Simulation summary

Task: estimate the r²SCAN result for Hf$_{10}$PdPt intermetallic [C2/m] (cell parameters taken from Ti$_{10}$PdPt).
Answer: average nearest-neighbor distance 2.716 Å and avg. NN distance at the Hf site (14 neighbors) 2.965 Å

Task: estimate the HSE result for monoclinic AlNbO$_4$ (uniaxially strained by +1.5% along [010], zero transverse strain).
Answer: average nearest-neighbor distance 1.861 Å, shortest center-to-vertex distance in the Nb coordination polyhedron 1.781 Å and distance from Nb to its farthest first-shell neighbor 2.305 Å

Task: estimate the r²SCAN result for TiPdNi$_4$ intermetallic [F-43m] (uniaxially strained by +2.4% along [001], zero transverse strain).
Answer: average nearest-neighbor distance 2.467 Å, shortest center-to-vertex distance in the Ti coordination polyhedron 2.739 Å and distance from Ti to its farthest first-shell neighbor 2.879 Å

Task: estimate the r²SCAN result for CoGe$_2$ (cobalt germanide) [C2/m] (cell parameters taken from RuGe$_2$).
Answer: average nearest-neighbor distance 2.441 Å and avg. NN distance at the Co site (11 neighbors) 2.678 Å